First-principles data

[PBEsol] CoFe (Cmmm), (100) face, film 9.7 angstroms in thickness (remark: doubtful): net magnetic moment μ = 2.3 μ_B/atom